Simulation summary

MoB2O6 (P1)
functional: DFT-r2SCAN
density: 3.25 g/cm³
cohesive energy: 6.18 eV/atom

Al<sub>2</sub>BaSi<sub>2</sub> (P4/nmm)
functional: DFT-r2SCAN
formation energy: -0.26 eV/atom

Gd<sub>3</sub>Na<sub>3</sub>Se<sub>2</sub>S<sub>4</sub> (P-3m1)
functional: DFT-PBE
volume: 24.5 Å³/atom

CaKP (P-6m2)
functional: HSEsol
calculated least direct gap: 0.81 eV
density: 1.82 g/cm³

Mn<sub>2</sub>ZnO<sub>3</sub> (Cmc2<sub>1</sub>)
functional: DFT-r2SCAN
net magnetic moment: 0.00 μB/atom

Sn<sub>6</sub>Pt<sub>4</sub>Sb<sub>3</sub>Te<sub>3</sub> (R3), wavelength: 633, thickness: 10
functional: r2SCAN, from the optical spectrum
plasma energy of the free electrons: 1.79 eV

Eu2RhPd (Fm-3m)
functional: DFT-r2SCAN
largest atomic moment: 6.69 μB
magnetisation: 0.00 T
size of the spin polarisation at Fermi level: 0.0 %
lead of parallel spins over the best other order: -8 meV per magnetic atom

IrCdNa<sub>2</sub>O<sub>4</sub> (P2/m)
functional: DFT-r2SCAN
density: 7.20 g/cm³
energy above competing phases: 37 meV/atom
cohesive energy: 4.02 eV/atom

Ca<sub>2</sub>SrN<sub>2</sub> (C2/c)
functional: DFT-r2SCAN
calculated band gap: 0.96 eV

Be<sub>4</sub>NbY<sub>2</sub>S (P3m1)
functional: DFT-r2SCAN
formation energy: -0.44 eV/atom

VCoNaSiO<sub>6</sub> (C2), element: Co
functional: PBEsol+U+V
mean U by linear response: 8.07 eV
mean V to the ligands by linear response: 1.07 eV
d share of the valence-band top by PBEsol+U+V: 11 %

cubic K2TeBr6 (Fm-3m)
functional: DFT-r2SCAN
electronic permittivity by r2SCAN: 4.02